[PET-MAD-S 1.6 (machine-learned potential)] Ga3NO3 (P6_3/m), under biaxial strain of +2.4% in the (10-10) plane: mean atomic volume = 13.3 Å3/atom
[PET-OMat-S (machine-learned potential)] Ta3Nb4N7 (I4/mmm), I4/mmm ordered phase, 57% dissimilar pairs: lowest zone-center optical phonon frequency (negative if imaginary) = 43.72 1/cm
[PBEsol+SOC] AgCuAl (P3m1), 9 GPa: electronic density of states near the Fermi level (within about 0.2 eV) = 0.287 states/eV per atom, avg. Fermi velocity v_F = 9.166 10⁵ m/s
[GGA-PBEsol] Na4Br3Cl (Pm-3m), at 1.5 GPa: cell length a = 5.748 Å, crystal density = 3.209 g/cm^3, average nearest-neighbor distance ⟨d_NN⟩ = 2.874 Å, min. Na–1NN distance = 2.874 Å, maximum first-shell bond length around sodium = 2.874 Å, relative change in volume ΔV/V_0 = -5.686 %
[GGA-PBEsol] Y2Sc3AlN6 (P3m1): enthalpy of formation = -1.80 eV atom⁻¹
[PET-OMAD-S (machine-learned potential)] IrPtGeSi (Pm), under biaxial strain of -1.5% in the (001) plane: total energy per atom referenced to zero strain = 6.523 meV/atom, average in-plane normal stress (+ tensile, − compressive) = -4.758 GPa
[rev-vdW-DF2] W2NCl8 (P-1), under biaxial strain of +2% in the (001) plane: cell length a = 6.347 Å, b-axis lattice constant = 6.410 Å, unit-cell edge length c = 6.927 Å, crystal density = 3.999 g/cm^3, average nearest-neighbor distance ⟨d_NN⟩ = 2.193 Å, min. Cl–1NN distance = 2.274 Å
[LDA+U] B3 ZnO, under biaxial strain of -1.5% in the (111) plane: total energy per atom referenced to zero strain = 4.802 meV/atom, average in-plane normal stress (+ tensile, − compressive) = -4.488 GPa